DFT results

With r2SCAN+rVV10, we obtain for BiO2 in C2/c, no. 15 a mass density of 9.54 g/cm3, an energy above the lowest-energy combination of other phases of -13 meV atom⁻¹ and a cohesive energy per atom of 3.92 eV/atom.

Calculations on NiZrSe5 in P2_1/m, no. 11 with HSE06+D3 yield a mass density of 6.27 g/cm3.

Calculations on Au2SbSe3 in Cm, no. 8 with r2SCAN+rVV10 yield a mass density of 8.48 g/cm3, an energy above the lowest-energy combination of other phases of 59 meV atom⁻¹, a cohesive energy per atom of 3.19 eV/atom and a N(EF) of 0.36 per eV per atom.

With r2SCAN+rVV10, we obtain for Ag2BiGeO5 in P2_1/c, no. 14 a mass density of 7.42 g/cm3, an energy above the lowest-energy combination of other phases of 100 meV atom⁻¹, a cohesive energy per atom of 4.02 eV/atom and a N(EF) of 0.08 per eV per atom.

With DFT-r2SCAN, we obtain for Rb2CaSc2Te5 in R3m, no. 160 a mass density of 4.54 g/cm3, an energy above the lowest-energy combination of other phases of 49 meV atom⁻¹ and a cohesive energy per atom of 3.81 eV/atom.

Calculations on ZrGaSi2 in Cmcm, no. 63 with DFT-r2SCAN yield a mass density of 5.26 g/cm3, an energy above the lowest-energy combination of other phases of 81 meV atom⁻¹, a cohesive energy per atom of 4.89 eV/atom and a N(EF) of 0.32 per eV per atom.

With r2SCAN+rVV10, we obtain for Pt4CuSb3 in P63/mmc a mass density of 13.00 g/cm3, an energy above the lowest-energy combination of other phases of 41 meV atom⁻¹, a cohesive energy per atom of 4.95 eV/atom and a N(EF) of 0.31 per eV per atom.

Calculations on BiB4N4 in R-3m, no. 166 with vdW-DF3-opt2 yield a mass density of 4.08 g/cm3 and a N(EF) of 0.054 per eV per atom.

With r2SCAN+rVV10, we obtain for BiAuHfTe4 in Pmn21 a mass density of 8.21 g/cm3, an energy above the lowest-energy combination of other phases of 65 meV atom⁻¹ and a cohesive energy per atom of 3.76 eV/atom.

With r2SCAN+U, we obtain for double perovskite La2NiMnO6 in P2_1/c, no. 14 a mass density of 6.93 g/cm3 and an energy above the lowest-energy combination of other phases of -49 meV atom⁻¹.

With DFT-r2SCAN, we obtain for Cr2GaGe in Pmm2, no. 25 a mass density of 6.20 g/cm3, an energy above the lowest-energy combination of other phases of 57 meV atom⁻¹, a cohesive energy per atom of 3.44 eV/atom and a N(EF) of 0.22 per eV per atom.

With r2SCAN+U, we obtain for Mn2GeWO6 in P1, no. 1 a mass density of 6.87 g/cm3 and an energy above the lowest-energy combination of other phases of 95 meV atom⁻¹.

With DFT-r2SCAN, we obtain for Cr3PtN in P-4m2, no. 115 a mass density of 9.80 g/cm3, an energy above the lowest-energy combination of other phases of 18 meV atom⁻¹, a cohesive energy per atom of 4.70 eV/atom and a N(EF) of 0.74 per eV per atom.

With DFT-r2SCAN, we obtain for Cu2RuO5 in C2/c, no. 15 a mass density of 5.96 g/cm3, an energy above the lowest-energy combination of other phases of 26 meV atom⁻¹ and a cohesive energy per atom of 4.37 eV/atom.

Calculations on W2Ni3B in P6_3/mmc, no. 194 with DFT-r2SCAN yield a mass density of 13.74 g/cm3, an energy above the lowest-energy combination of other phases of 210 meV atom⁻¹, a cohesive energy per atom of 6.03 eV/atom and a N(EF) of 0.83 per eV per atom.

With r2SCAN+rVV10, we obtain for Cu2Ge2MoTe5 in P-1, no. 2 a mass density of 6.46 g/cm3, an energy above the lowest-energy combination of other phases of 72 meV atom⁻¹, a cohesive energy per atom of 3.58 eV/atom and a N(EF) of 0.14 per eV per atom.